## rutile TiO<sub>2</sub> in #136, substitutional Os impurity at the Ti site, charge -1, spin 1/2, about C2h symmetry, nucleus: Ti with 6 O at 1.93 to 2.03 Å, 3.58 Å from the atom with the most spin, mean of 4 alike
r²SCAN on HSE06 geometries results
remark: hardly checked against measurements for such a metal; in a test radical the isotropic part was over 25% off the all-electron value
⁴⁷Ti isotropic hyperfine coupling constant: 0.00 MHz
axial component of the ⁴⁷Ti hyperfine tensor, (A∥ − a<sub>iso</sub>)/2: 0.31 MHz